Computed values

CuSi (space group P63/mmc) by PBEsol+D3(BJ) (remark: doubtful) → mean density of states in a window of roughly ±0.2 eV centred on EF 0.371 states/eV per atom
hexagonal Ni7Ge (space group #187), (0001) biaxial strain, ε = +1.2% by GGA-PBEsol → mean density of states in a window of roughly ±0.2 eV centred on EF 1.579 states/eV per atom, near-EF spin polarization -61.70 %, maximum spin magnetic moment on a single atom 0.565 μ_B, E_strain 3.779 meV per atom, mean in-plane normal stress in the tension-positive convention 4.446 GPa
cubic W3Au (space group #223), -0.8% axial strain in the [111] direction by r²SCAN (remark: doubtful) → mean density of states in a window of roughly ±0.2 eV centred on EF 0.592 states/eV per atom
2Ha-TaSe2 by MS-PBEl → mean density of states in a window of roughly ±0.2 eV centred on EF 0.784 states/eV per atom
tetragonal ZrTaNi2Ge4 (space group #99), [001], [100] shear strain component = +1.2% by GGA-PBEsol → mean density of states in a window of roughly ±0.2 eV centred on EF 0.752 states/eV per atom, E_strain 0.747 meV per atom, shearing stress (τ) 1.314 GPa
orthorhombic MnFeGe (space group #59) by SCAN+rVV10 → mean density of states in a window of roughly ±0.2 eV centred on EF 0.393 states/eV per atom, near-EF spin polarization -31.82 %, maximum spin magnetic moment on a single atom 3.121 μ_B
TiNi2Pd (space group P4/mmm) by LAK → mean density of states in a window of roughly ±0.2 eV centred on EF 0.385 states/eV per atom, avg. Fermi velocity vF 2.275 10⁵ m/s
CsCl-type RhIn (space group #221), +0.5% axial strain in the [111] direction by PBEsol+SOC → mean density of states in a window of roughly ±0.2 eV centred on EF 0.627 states/eV per atom, avg. Fermi velocity vF 3.746 10⁵ m/s
trigonal VZrPtSe6 (space group #156) by r2SCAN+rVV10 → mean density of states in a window of roughly ±0.2 eV centred on EF 0.331 states/eV per atom, near-EF spin polarization 67.30 %, maximum spin magnetic moment on a single atom 1.617 μ_B
orthorhombic ZnGaSnBi3 (space group #44) by N12 → mean density of states in a window of roughly ±0.2 eV centred on EF 0.158 states/eV per atom
tetragonal SrCrFeP2 (space group #119) by LDA (remark: doubtful: it relaxed to a cell whose proportions differ from the given one's by over 8%) → mean density of states in a window of roughly ±0.2 eV centred on EF 0.835 states/eV per atom, near-EF spin polarization -35.08 %, maximum spin magnetic moment on a single atom 1.114 μ_B
cubic PtLi7 (space group #225), (001) biaxial strain, ε = +3% by r²SCAN (remark: doubtful: the k-mesh, or the interpolation on it, may be too coarse) → mean density of states in a window of roughly ±0.2 eV centred on EF 0.339 states/eV per atom
MgScPdNi (space group F-43m) by LDA → mean density of states in a window of roughly ±0.2 eV centred on EF 0.624 states/eV per atom, avg. Fermi velocity vF 5.544 10⁵ m/s
tetragonal MgSc4Al5 (space group #123), (001) biaxial strain, ε = +1.5% by optB86b-vdW → mean density of states in a window of roughly ±0.2 eV centred on EF 0.576 states/eV per atom
Ti5Al2C3 MAX phase by r²SCAN → mean density of states in a window of roughly ±0.2 eV centred on EF 0.316 states/eV per atom
InGa2 (space group I4/mmm) by r²SCAN (remark: doubtful: the k-mesh, or the interpolation on it, may be too coarse) → mean density of states in a window of roughly ±0.2 eV centred on EF 0.353 states/eV per atom, avg. Fermi velocity vF 12.29 10⁵ m/s